Calculated properties

formula, space group, case, theory, remark, result
tetragonal FeSc4Zn3, "P4/mmm, no. 123", -, LDA, doubtful: it includes the strain energy of another functional's geometry, formation enthalpy -0.36 eV per atom
cubic CoCuTiZn, "F-43m, no. 216", -, PET-OMat-S (machine-learned potential), -, VRH shear modulus G 36.46 GPa; Young's modulus E in the Hill approximation 100.9 GPa; C11 158.0 GPa; C12 137.0 GPa; C44 78.09 GPa; ν (Hill average) 0.383
tetragonal Ir5MoSi4, "P4/mmm, no. 123", -, MACE-MPA-0 (machine-learned potential), -, cell volume per atom 13.5 A^3/atom
Ta3CrAl2C2, P3m1, +1% biaxial strain in the (0001) plane, LDA, -, density of electronic states g(E) within roughly 0.2 eV on either side of the Fermi level 0.414 states/eV per atom; E(ε) − E(0) 3.034 meV atom⁻¹; avg. in-plane stress (+ = tension) 3.588 GPa